DFT results

PBE predicts that TaNbV$_{2}$Se$_{10}$ (Cm, monoclinic) (remark: doubtful: it includes the strain energy of another functional's geometry) has an enthalpy of mixing ΔH$_{mix}$ from the Pm end members TaVSe$_{5}$ and NbVSe$_{5}$ of -0.451 meV atom⁻¹.